r²SCAN+rVV10 run on K2Si4O9 [P63/m] finished: a-axis lattice constant = 6.582 Å, cell length c = 9.516 Å [experiment: a = 6.612, c = 9.51 Å (high-pressure phase K2SiSi3O9)]